| crystal | space group | case | functional | remark | result |
|---|---|---|---|---|---|
| Ba₂WO₅ | Pnma | vanadium incorporated on the W sublattice, site fraction 1/4 | DFT (r2SCAN) | - | net spin magnetic moment per cell 1 Bohr magnetons; largest atomic spin magnetic moment 0.292 Bohr magnetons |
| Zn₃InAlSe₆ | R3 | Cl incorporated on the Se sublattice (next to 1 In and 3 Zn), site fraction 1/18 | DFT (r2SCAN) | - | net spin magnetic moment per cell 1 Bohr magnetons; largest atomic spin magnetic moment 0.254 Bohr magnetons |
| BaMnCO₃F₂ | P6₃/m | Sr incorporated on the Ba sublattice, site fraction 1/6 | DFT (PBEsol) | - | net spin magnetic moment per cell 30 Bohr magnetons; largest atomic spin magnetic moment 4.192 Bohr magnetons |
| Fe2PtNi | I4/mmm | neutral Pt vacancy, 32-atom cell | hybrid DFT (HSE06) | doubtful | net spin magnetic moment per cell 59.53 Bohr magnetons |